First-principles data

Q: What does RPBE on rescaled r2SCAN geometries give for (111) cleavage with H occupying interstitial sites on the fracture plane in Ir (iridium) [Fm-3m] (hydrogen sheet concentration 7.82/nm², equivalent to 1 in every 2 primitive planar cells, neutral supercell, split at an interlayer distance of 2.22 Å)?
A: The change in the relaxed work of separation per H atom (its segregation energy from the crystal to the new surface, negative if it embrittles) is -1.46 eV and the relative change in the relaxed work of separation (from the pure crystal's) is -43.2 %.